Computed values

1. Cd$_{2}$HgTe$_{3}$ (Imm2), (010) face, 13.8 Å thick film: HSE06 ionisation energy 5.50 eV
2. BiSbV$_{2}$O$_{8}$ (I$\bar{4}$): HSE06 formation energy per atom -1.88 eV/atom
3. Mg2NiGa3 (Cmcm), (010) surface, 12.7 Å film: PET-OMat-S (machine-learned potential) specific surface energy 0.96 J m-2
4. Zr$_{5}$Ge$_{3}$N (P6$_{3}$/mcm), P at the N position, 1 out of 4: r²SCAN DOS within ~0.4 eV of E$_{F}$ 0.426 states/eV per atom
5. Y$_{2}$ScAg$_{3}$S$_{6}$ (P31m): HSE06 crystal density 4.512 g cm⁻³, mean NN distance 2.560 Å, unit-cell parameter a 6.846 Å, lattice constant c 6.699 Å, average bond length from Y to its 6 closest atoms 2.736 Å, average bond length from Sc to its 6 closest atoms 2.618 Å
6. Ni (R-3m), (10-11) surface, 10.5 Å film: r²SCAN E$_{vac}$ − E$_{F}$ 4.75 eV; vs experiment: Ni (Fm-3m): work function 5.35 eV
7. HfTiNbSi$_{6}$ (Cm), neutral Si monovacancy (next to 1 Nb, 5 Si and 4 Ti), 36-atom cell, chemical potentials of the pure elements: r2SCAN-L (remark: doubtful: it includes the strain energy of another functional's geometry) formation energy E$_{f}$ 1.69 eV
8. RbLiO (Pnma): r²SCAN formation energy per atom -1.52 eV/atom